At the HSE06 on r2SCAN geometries level, an O atom (bonded to 1 In and 3 Zn at 2.00 to 2.06 Å) in amorphous indium zinc oxide with an atomic In:Zn ratio of 1:1 (non-defective cell, melt-quench realization 3) (remark: such values missed their lab check; a learned potential made the glass) shows a ¹⁷O quadrupole coupling C_Q (eQV_zz/h) of -2.67 MHz.
According to rev-vdW-DF2, the band of the umbrella of CH3 bonded to N (2 modes per cell) at the reacting site after the step SiMe3(NMe2) → SiMe3* + NMe2* on bare α-Al2O3(0001) (1.4 nm² cell) (remark: such values missed their lab check in r2SCAN+rVV10; the product may have lower forms) has a harmonic freq. (intensity-weighted avg.) of 1395 cm⁻¹.
According to PBE0-D3(BJ)//ωB97X-D3(BJ), neutral loss of SiCl3 on electron ionization of gaseous Co(SiCl3)(CO) (products: Co(CO)⁺ + SiCl3 + 2 e⁻) (remark: not checked against measurements) has a thermochemical threshold Eth(0 K) of 9.80 eV.
At the r2SCAN + spin-orbit coupling level, cubic TaC (remark: not checked against measurements) shows a square of the Drude plasma energy, (ħω_p)² of 70.6 eV².
At the r2SCAN-D4//ωB97X-D3(BJ) level, dissociative ionization of gaseous CdF by electron impact to give Cd + F⁺ + 2 e⁻ (remark: not checked against measurements) shows a thermochemical threshold Eth(0 K) of 20.25 eV.
At the optB88-vdW//r2SCAN+rVV10 level, the reaction Mo(NMe2)4 → C8H23MoN4* + H* (by C-H scission; Mo(NMe2)4 = tetrakis(dimethylamido)molybdenum) on bare copper(111) (0.88 nm² surface unit cell) (remark: not checked against measurements) shows a ΔE_rxn (separated reactants → adsorbed products, surface annealed) of -0.87 eV.
At the LAK level, interstitial O in a stack of amorphous HfO2 and amorphous SiO2 between TiN(001) electrodes with 1.7 more O per nm² (2.0 Å from the electrode's outer plane at interface 1 (with the amorphous HfO2), 8.6×10¹³ per cm²) (remark: one site in one model; the defect moves or rebonds away from this site) shows a Bader electron transfer from the defect to the electrode of -1.00 and a Bader charge of the O atom of -1.36 e.
At the r2SCAN meta-GGA level, C at a vacancy trap site in Ru [P63/mmc, #194] (C at a site neighboring 5 Ru) shows a shortest C-Ru interatomic distance of 1.98 Å and a C offset from the closest perfect-lattice Ru position (a vacancy) of 1.57 Å.